Calculated properties

Ag$_7$Al$_3$ (P$\bar{1}$), (0 0 1) surface plane, slab thickness = 14.0 Å by HSE -> E$_{vac}$ − E$_F$ 4.17 eV
HfZr$_2$Ga$_2$ (P4/mbm), (1 0 0) surface plane, slab thickness = 10.8 Å by optB88-vdW -> E$_{vac}$ − E$_F$ 3.91 eV
SnAsTe3 (R3m), sheet, 3 layers by vdW-DF2 -> E$_{vac}$ − E$_F$ 5.20 eV
Fe$_2$CoNi$_3$ (P$\bar{3}$m1), (11$\bar{2}$0) surface plane, slab thickness = 3.7 Å by HSEsol (remark: doubtful: the cells may be in different spin or electronic states, so their differences needn't come from the stated change) -> E$_{vac}$ − E$_F$ 4.01 eV
CaPd$_2$PAs (I4mm), (1 0 0) surface plane, slab thickness = 8.4 Å by rMS-RPBEl -> E$_{vac}$ − E$_F$ 3.85 eV
NbAu$_4$, (0001) film, parent-cubic {111} orientation, with a thickness of about 12 Å by HSEsol -> E$_{vac}$ − E$_F$ 4.96 eV
Y$_2$OBr$_2$, neutral Y monovacancy (V$_\text{Y}$) (13-fold site) in a sheet, 20-site supercell by r²SCAN+D3(BJ)-ATM (remark: doubtful) -> E$_{vac}$ − E$_F$ 4.23 eV
Co$_4$PdNi (Amm2), (1 1 0) surface plane, slab thickness = 4.3 Å by HSE -> E$_{vac}$ − E$_F$ 4.33 eV
Pd$_3$Au$_4$ (Immm), (0 1 0) surface plane, slab thickness = 9.8 Å by r²SCAN+SOC -> E$_{vac}$ − E$_F$ 5.15 eV
bcc Cr, (3 1 1) surface plane, slab thickness = 11.5 Å by r²SCAN -> E$_{vac}$ − E$_F$ 4.09 eV [measured: Cr (Im-3m): work function 4.5 eV (in vacuum)]
Mn$_4$ZnGaC$_2$ (P$\bar{6}$m2), (11$\bar{2}$0) surface plane, slab thickness = 4.3 Å by r²SCAN (remark: doubtful) -> E$_{vac}$ − E$_F$ 4.10 eV
SrPdIn4 (P21/m), (100) surface, 8.8 Å film by r²SCAN -> E$_{vac}$ − E$_F$ 3.35 eV
ordered Sr$_3$In$_{0.5}$Al$_{0.5}$ (I4/mmm), (1 0 0) surface plane, slab thickness = 5.7 Å by HSE -> E$_{vac}$ − E$_F$ 2.67 eV
FePt$_2$Au (P4/mmm), (1 1 0) surface plane, slab thickness = 5.9 Å by GGA-PBEsol -> E$_{vac}$ − E$_F$ 5.33 eV
Nb5SiAs2 (I4/mcm), (101) surface, 11.4 Å film by optB88-vdW -> E$_{vac}$ − E$_F$ 4.31 eV
VNi$_3$ (Pmmn), (1 0 0) surface plane, slab thickness = 8.1 Å by HSE12 -> E$_{vac}$ − E$_F$ 4.76 eV
Rh$_2$Ge, (100) film, thickness ~11 Å, Ir replacing the outermost Rh atoms by HSEsol -> E$_{vac}$ − E$_F$ 4.79 eV
Ag$_2$PdSn (P$\bar{6}$m2), (11$\bar{2}$0) surface plane, slab thickness = 9.0 Å by LDA -> E$_{vac}$ − E$_F$ 4.55 eV
NiCuTe (F$\bar{4}$3m), (1 1 0) surface plane, slab thickness = 4.1 Å by r²SCAN -> E$_{vac}$ − E$_F$ 4.74 eV
Sc$_5$Co$_4$Cu (P4/mmm), (1 1 0) surface plane, slab thickness = 6.5 Å by r²SCAN -> E$_{vac}$ − E$_F$ 3.86 eV
WC-type HfS (P-6m2), (11-20) surface, 11.7 Å film by LDA -> E$_{vac}$ − E$_F$ 3.93 eV
Sc$_4$PdIn$_3$ (P4/mmm), (1 1 0) surface plane, slab thickness = 9.3 Å by HSEsol -> E$_{vac}$ − E$_F$ 3.81 eV
Ti$_4$Pd$_4$Zn (I4/mmm), (0 0 1) surface plane, slab thickness = 7.6 Å by MS0 -> E$_{vac}$ − E$_F$ 4.09 eV
LaRuNAs (P4/nmm), (100) surface, 6.1 Å film by MVS -> E$_{vac}$ − E$_F$ 3.35 eV
AuCu$_2$ (I4$_1$/amd), (0 0 1) surface plane, slab thickness = 23.0 Å by GGA-PBEsol -> E$_{vac}$ − E$_F$ 4.86 eV
Nb$_3$Se$_2$, neutral Se monovacancy (V$_\text{Se}$) in a sheet, 45-site supercell by GGA-PBEsol -> E$_{vac}$ − E$_F$ 4.00 eV
W$_2$CoNi (C2/m), (0 1 0) surface plane, slab thickness = 6.9 Å by HSE (remark: doubtful) -> E$_{vac}$ − E$_F$ 3.95 eV
CaLaZnIn, (110) film, about 8 Å thick, with Ba for the outermost Ca by GAM -> E$_{vac}$ − E$_F$ 2.63 eV
Ti5Ru4Al (P4/mmm), (110) surface, 4.3 Å film by GGA-PBEsol -> E$_{vac}$ − E$_F$ 4.35 eV
Hf6N5 (C2/m), (110) surface, 4.6 Å film by HSE -> E$_{vac}$ − E$_F$ 3.57 eV
SrMgAgAl2 (Imm2), (010) surface, 4.5 Å film by HSE -> E$_{vac}$ − E$_F$ 2.99 eV
Ti$_2$CrCo (Fm$\bar{3}$m), (1 1 0) surface plane, slab thickness = 6.3 Å by GGA-PBEsol -> E$_{vac}$ − E$_F$ 4.45 eV